r²SCAN+rVV10 predicts that AgIn3Sb2Te2 (P-4m2) has a cell volume per atom of 34.1 Å3/atom. GGA-PBEsol predicts that Ti6InBi (Pm-3) has a magnetic moment of 0.00 μB per atom.